DFT results

NbPd, thin (100)-oriented layer, about 9 Å thick (on the ordered crystal's own axes), with Hf for the outermost Nb by HSEsol => calculated band gap 0.00 eV
In₅PdSc in P4/mmm, tetragonal, neutral O at an interstitial site, 28-atom cell by r²SCAN => density of states within about 0.4 eV of the Fermi level 0.356 states/eV per atom
BiCa₄ITe₂ in I4/mmm, tetragonal, neutral Li at an interstitial site, 32-atom cell by HSE => calculated widest gap near the Fermi level 1.554 eV, calculated gap between filled and empty levels 0.000 eV
Y2Ir4RhB4 in Fmmm, Ni substituting for Ir (site 1 of 2), 1 in 12 by GGA-PBEsol => substitution energy 0.78 eV
CsO4Br in I41/amd by HSE => calculated band gap 5.83 eV
Ga₇InSe₇Te in P3m1, trigonal, neutral Ga vacancy (site 2 of 7), 48-atom cell, from the pure elements by rVV10 => formation energy 1.94 eV
CrRh2 in P-62m, (10-10) surface, 6.1 Å film by r²SCAN (remark: doubtful) => density of states within about 0.2 eV of the Fermi level 1.107 states/eV per atom, spin polarisation near the Fermi level 53.82 %, largest spin moment on one atom 3.455 μB
Co₄Hf₃In₄Ni₄Zr in P-43m, cubic by HSE => formation energy -0.52 eV/atom
(311) L12 Cu₃Pd surface in Pm-3m, cubic, 6.6 Å film by GGA-PBEsol (remark: doubtful) => density of states within about 0.2 eV of the Fermi level 0.367 states/eV per atom
Co₄TaTi₅ in P4/mmm, tetragonal by MACE-MPA-0 (machine-learned potential) (remark: without LO-TO splitting) => highest zone-center phonon frequency 298 cm-1
AlC₂GaLu₂ in Pm, monoclinic by PET-MAD-S 1.6 (machine-learned potential) => elastic Debye temperature 433.2 K
CdHg₅Te₆ in P1, triclinic, Cu replacing Hg (site 3 of 5), 1 in 10 by WC (remark: doubtful: it includes the strain energy of another functional's geometry) => substitution energy 0.94 eV